AM05 predicts that Bi2CdBa2 [Cmc2_1] (remark: doubtful: it includes the strain energy of another functional's geometry) has an E_f of -0.76 eV per atom.